Relaxed structures from a DFT study of CH2CH2I adsorbed on Ru(0001) precovered with 4.9 I per nm²

They can include metastable forms and reference structures, such as a clean host or a free molecule. Learned potentials proposed many of the starting structures, and made any amorphous part.

A slab (C2H4I6Ru64), relaxed in rev-vdW-DF2 with the first 32 atoms held:
76
Lattice="10.8425 0 0 -5.4212 9.3898 0 0 0 25" pbc="T T F"
Ru 0 1.565 6
Ru 2.711 1.565 6
Ru 5.421 1.565 6
Ru 8.132 1.565 6
Ru -1.355 3.912 6
Ru 1.355 3.912 6
Ru 4.066 3.912 6
Ru 6.777 3.912 6
Ru -2.711 6.26 6
Ru 0 6.26 6
Ru 2.711 6.26 6
Ru 5.421 6.26 6
Ru -4.066 8.607 6
Ru -1.355 8.607 6
Ru 1.355 8.607 6
Ru 4.066 8.607 6
Ru 1.355 0.783 8.138
Ru 4.066 0.783 8.138
Ru 6.777 0.783 8.138
Ru 9.487 0.783 8.138
Ru 0 3.13 8.138
Ru 2.711 3.13 8.138
Ru 5.421 3.13 8.138
Ru 8.132 3.13 8.138
Ru -1.355 5.477 8.138
Ru 1.355 5.477 8.138
Ru 4.066 5.477 8.138
Ru 6.777 5.477 8.138
Ru -2.711 7.825 8.138
Ru 0 7.825 8.138
Ru 2.711 7.825 8.138
Ru 5.421 7.825 8.138
Ru 0.011 1.553 10.283
Ru 2.697 1.562 10.285
Ru 5.418 1.564 10.268
Ru 8.142 1.554 10.261
Ru -1.349 3.911 10.255
Ru 1.366 3.904 10.275
Ru 4.07 3.914 10.271
Ru 6.784 3.91 10.26
Ru -2.714 6.255 10.26
Ru 0.002 6.255 10.266
Ru 2.713 6.253 10.269
Ru 5.436 6.264 10.285
Ru -4.065 8.621 10.282
Ru -1.355 8.607 10.268
Ru 1.356 8.596 10.261
Ru 4.076 8.599 10.273
Ru 4.061 0.778 12.323
Ru 6.766 0.764 12.294
Ru 9.482 0.769 12.332
Ru -0.012 3.14 12.316
Ru 5.443 3.136 12.32
Ru 8.145 3.112 12.293
Ru 2.746 3.151 12.338
Ru 6.79 5.434 12.349
Ru -1.36 5.475 12.295
Ru 1.335 5.486 12.327
Ru 4.072 5.465 12.321
Ru -2.721 7.827 12.321
Ru 0 7.831 12.314
Ru 2.705 7.815 12.31
Ru 1.366 0.804 12.408
Ru 5.409 7.852 12.361
C 1.399 1.104 14.617
I 6.969 3.605 14.611
I -0.192 4.75 14.579
I 3.8 8.65 14.611
I -0.034 9.363 14.574
H 2.124 1.926 14.679
I 3.438 4.455 14.744
H 0.387 1.491 14.788
I -3.385 7.317 14.843
C 1.749 0.096 15.634
H 2.738 0.213 16.09
H -4.44 9.273 16.386

A slab (C2H4I6Ru64), relaxed in rev-vdW-DF2 with the first 32 atoms held:
76
Lattice="10.8425 0 0 -5.4212 9.3898 0 0 0 25" pbc="T T F"
Ru 0 1.565 6
Ru 2.711 1.565 6
Ru 5.421 1.565 6
Ru 8.132 1.565 6
Ru -1.355 3.912 6
Ru 1.355 3.912 6
Ru 4.066 3.912 6
Ru 6.777 3.912 6
Ru -2.711 6.26 6
Ru 0 6.26 6
Ru 2.711 6.26 6
Ru 5.421 6.26 6
Ru -4.066 8.607 6
Ru -1.355 8.607 6
Ru 1.355 8.607 6
Ru 4.066 8.607 6
Ru 1.355 0.783 8.138
Ru 4.066 0.783 8.138
Ru 6.777 0.783 8.138
Ru 9.487 0.783 8.138
Ru 0 3.13 8.138
Ru 2.711 3.13 8.138
Ru 5.421 3.13 8.138
Ru 8.132 3.13 8.138
Ru -1.355 5.477 8.138
Ru 1.355 5.477 8.138
Ru 4.066 5.477 8.138
Ru 6.777 5.477 8.138
Ru -2.711 7.825 8.138
Ru 0 7.825 8.138
Ru 2.711 7.825 8.138
Ru 5.421 7.825 8.138
Ru 0.003 1.557 10.275
Ru 2.698 1.559 10.266
Ru 5.427 1.568 10.273
Ru 8.141 1.569 10.284
Ru -1.355 3.911 10.276
Ru 1.365 3.904 10.268
Ru 4.072 3.905 10.263
Ru 6.787 3.904 10.273
Ru -2.707 6.257 10.265
Ru 0.001 6.252 10.264
Ru 2.717 6.263 10.256
Ru 5.428 6.257 10.27
Ru -4.059 8.614 10.271
Ru -1.354 8.607 10.263
Ru 1.359 8.602 10.272
Ru 4.07 8.608 10.271
Ru 1.363 0.794 12.321
Ru 4.047 0.766 12.323
Ru 6.769 0.775 12.328
Ru 9.494 0.77 12.347
Ru 0.025 3.127 12.331
Ru 2.714 3.112 12.335
Ru 5.413 3.148 12.333
Ru -1.347 5.48 12.339
Ru 1.36 5.483 12.301
Ru 4.059 5.459 12.315
Ru 6.794 5.484 12.32
Ru -2.723 7.83 12.325
Ru -0.004 7.825 12.313
Ru 2.711 7.817 12.319
Ru 5.415 7.838 12.335
Ru 8.126 3.119 12.36
I 4.036 3.937 14.584
I 0.148 4.733 14.56
I 3.965 8.533 14.587
I -0.142 9.26 14.582
I -3.4 6.683 14.668
I 7.866 2.765 14.999
H 1.603 1.312 15.083
C 1.227 1.236 16.112
H 0.254 1.696 16.303
H 2.894 0.163 16.86
C 1.924 0.621 17.066
H 1.556 0.548 18.092

A slab (C2H4I6Ru64), relaxed in rev-vdW-DF2 with the first 32 atoms held:
76
Lattice="10.8425 0 0 -5.4212 9.3898 0 0 0 25" pbc="T T F"
Ru 0 1.565 6
Ru 2.711 1.565 6
Ru 5.421 1.565 6
Ru 8.132 1.565 6
Ru -1.355 3.912 6
Ru 1.355 3.912 6
Ru 4.066 3.912 6
Ru 6.777 3.912 6
Ru -2.711 6.26 6
Ru 0 6.26 6
Ru 2.711 6.26 6
Ru 5.421 6.26 6
Ru -4.066 8.607 6
Ru -1.355 8.607 6
Ru 1.355 8.607 6
Ru 4.066 8.607 6
Ru 1.355 0.783 8.138
Ru 4.066 0.783 8.138
Ru 6.777 0.783 8.138
Ru 9.487 0.783 8.138
Ru 0 3.13 8.138
Ru 2.711 3.13 8.138
Ru 5.421 3.13 8.138
Ru 8.132 3.13 8.138
Ru -1.355 5.477 8.138
Ru 1.355 5.477 8.138
Ru 4.066 5.477 8.138
Ru 6.777 5.477 8.138
Ru -2.711 7.825 8.138
Ru 0 7.825 8.138
Ru 2.711 7.825 8.138
Ru 5.421 7.825 8.138
Ru 0.002 1.568 10.249
Ru 2.713 1.549 10.257
Ru 5.427 1.558 10.269
Ru 8.132 1.563 10.268
Ru -1.355 3.921 10.27
Ru 1.362 3.915 10.265
Ru 4.079 3.901 10.264
Ru 6.777 3.915 10.275
Ru -2.711 6.252 10.282
Ru 0.002 6.258 10.274
Ru 2.71 6.255 10.28
Ru 5.428 6.267 10.278
Ru -4.072 8.597 10.258
Ru -1.347 8.606 10.278
Ru 1.368 8.595 10.28
Ru 4.082 8.595 10.279
Ru 1.34 0.773 12.299
Ru 4.075 0.789 12.343
Ru 6.783 0.767 12.318
Ru 9.488 0.806 12.304
Ru 0.003 3.13 12.303
Ru 2.713 3.11 12.289
Ru 5.433 3.1 12.329
Ru 8.145 3.143 12.317
Ru 4.065 5.439 12.311
Ru -1.341 5.494 12.338
Ru -2.745 7.838 12.326
Ru 0.007 7.812 12.325
Ru 2.741 7.835 12.336
Ru 1.351 5.47 12.352
Ru 6.77 5.487 12.363
Ru 5.356 7.819 12.38
H 3.286 7.651 14.354
C 4.409 7.842 14.362
I 5.735 1.6 14.634
I -1.272 2.438 14.582
I 2.785 4.41 14.604
H 4.518 8.907 14.618
I -0.417 6.58 14.686
I -3.16 9.34 14.655
I 6.571 5.489 15.03
C 4.982 7.06 15.507
H 4.272 6.436 16.06
H 5.57 7.687 16.185

A slab (C2H4I6Ru64), relaxed in rev-vdW-DF2 with the first 32 atoms held:
76
Lattice="10.8425 0 0 -5.4212 9.3898 0 0 0 25" pbc="T T F"
Ru 0 1.565 6
Ru 2.711 1.565 6
Ru 5.421 1.565 6
Ru 8.132 1.565 6
Ru -1.355 3.912 6
Ru 1.355 3.912 6
Ru 4.066 3.912 6
Ru 6.777 3.912 6
Ru -2.711 6.26 6
Ru 0 6.26 6
Ru 2.711 6.26 6
Ru 5.421 6.26 6
Ru -4.066 8.607 6
Ru -1.355 8.607 6
Ru 1.355 8.607 6
Ru 4.066 8.607 6
Ru 1.355 0.783 8.138
Ru 4.066 0.783 8.138
Ru 6.777 0.783 8.138
Ru 9.487 0.783 8.138
Ru 0 3.13 8.138
Ru 2.711 3.13 8.138
Ru 5.421 3.13 8.138
Ru 8.132 3.13 8.138
Ru -1.355 5.477 8.138
Ru 1.355 5.477 8.138
Ru 4.066 5.477 8.138
Ru 6.777 5.477 8.138
Ru -2.711 7.825 8.138
Ru 0 7.825 8.138
Ru 2.711 7.825 8.138
Ru 5.421 7.825 8.138
Ru -0.004 1.563 10.269
Ru 2.735 1.558 10.288
Ru 5.415 1.553 10.277
Ru 8.133 1.562 10.262
Ru -1.346 3.912 10.257
Ru 1.359 3.91 10.27
Ru 4.066 3.913 10.269
Ru 6.779 3.918 10.269
Ru 5.414 6.244 10.261
Ru -2.708 6.257 10.261
Ru 0.006 6.26 10.277
Ru 2.721 6.253 10.27
Ru -4.054 8.599 10.265
Ru -1.351 8.617 10.277
Ru 1.356 8.607 10.268
Ru 4.073 8.607 10.258
Ru 1.346 0.765 12.306
Ru 6.775 0.792 12.336
Ru 9.489 0.772 12.317
Ru -0.005 3.129 12.314
Ru 2.707 3.147 12.33
Ru 5.426 3.145 12.334
Ru 8.142 3.125 12.298
Ru -1.373 5.478 12.32
Ru 1.368 5.46 12.345
Ru 4.082 5.471 12.313
Ru 6.763 5.488 12.336
Ru -2.701 7.81 12.331
Ru 0.02 7.844 12.334
Ru 2.719 7.812 12.31
Ru 5.404 7.811 12.312
Ru 4.047 0.782 12.418
H 2.52 0.923 14.647
C 3.608 1.028 14.569
I 6.894 2.436 14.567
I 1.25 3.74 14.607
I -2.713 6.234 14.583
I 5.272 9.301 14.585
I 1.472 7.588 14.652
H 3.851 2.084 14.757
H -1.372 8.485 15.492
C 4.257 0.164 15.581
H 5.323 0.339 15.739
I 3.41 0.621 17.608
